Simulation summary

PBEsol gives HfZrO4 (HZO) in P2_1, No. 4 a shortest Hf–neighbor distance in the first coordination shell of 2.033 angstrom and a d_max from Hf to its first coordination shell of 2.227 angstrom.